monoclinic PrP5 (P21/m) | DFT-r2SCAN | total (electronic + ionic) dielectric constant 14
CaLaMgAl2Si3O12(OH) (P21/m) | DFT-r2SCAN | total (electronic + ionic) dielectric constant 13
cation-ordered orthorhombic TiZnN2 | DFT-r2SCAN | total (electronic + ionic) dielectric constant 15
triclinic SnScFe2O6 (P1) | r²SCAN+U and HSE06 | total (electronic + ionic) dielectric constant 16
orthorhombic Cu2RbI3 (Cmcm) | r²SCAN and r²SCAN+rVV10 | total (electronic + ionic) dielectric constant 8
orthorhombic BaSO4 (Cmcm) | DFT-r2SCAN | total (electronic + ionic) dielectric constant 7; vs experiment: BaSO4 (Pnma): static permittivity = 12.25 (principal axis II)
Sr2YAg5S6 (C2/m) | DFT-r2SCAN | total (electronic + ionic) dielectric constant 14
hexagonal BaMnCO3F2 (P63/m) | r²SCAN+U and HSE06 | total (electronic + ionic) dielectric constant 12